Simulation summary

Task: estimate the r2SCAN result for rhombohedral yttrium sulfide (Y$_3$S$_2$) (space group R$\bar{3}$c).
Answer: yttrium 4d occupation number per atom 2.1, centre of gravity of the occupied Y 4d states with respect to the Fermi energy -2.63 eV, sulfur 3p occupation number per atom 4.6 and centre of gravity of the occupied S 3p states with respect to the Fermi energy -5.19 eV

Q: What does r2SCAN+rVV10 give for cubic Zn$_4$TeSe$_3$ (space group P$\bar{4}$3m)?
A: The bulk elastic modulus is 63 GPa.